1T-tantalum carbosulfide(0001) slab, slab: large | the study of adsorption in BEEF-vdW (on RPBE's structures) | spread of the adsorption energy of H over BEEF-vdW's ensemble: 0.10 eV